dissociation of adsorbed AlH$_{3}$(N(CH$_{3}$)$_{3}$) into adsorbed AlH$_{3}$ and adsorbed N(CH$_{3}$)$_{3}$ on Ir(111) with 6.8 Cl nm⁻² preadsorbed, supercell area of 1.03 nm² | harmonic transition-state theory on r2SCAN+rVV10//rev-vdW-DF2 (remark: the same calculation in rev-vdW-DF2 missed its lab check on clean surfaces' barriers; an adsorbed state may be short-lived; it may split as it lands; only an estimate, as no saddle converged; may be too fast, as any rise to the separated fragments isn't counted) | log10(k$_{1}$/s⁻¹), forward step, T = 200 °C -9.1 | log10(k$_{1}$/s⁻¹), forward step, T = 300 °C -4.9 | log10(k$_{1}$/s⁻¹), forward step, T = 400 °C -2.0
I-transfer step from adsorbed BHI$_{2}$ to the Mo(111) surface, BHI$_{2}$* → BHI* + I* | harmonic transition-state theory on RPBE//rev-vdW-DF2 (remark: the saddle is mainly another motion than the bond's breaking; a reactant or product has no intact minimum; further bonds break past the saddle) | log10(k$_{1}$/s⁻¹), forward step, T = 200 °C 12.0 | log10(k$_{1}$/s⁻¹), forward step, T = 300 °C 12.1 | log10(k$_{1}$/s⁻¹), forward step, T = 400 °C 12.1 | log10 of the reactive sticking coefficient at 300 °C -2.5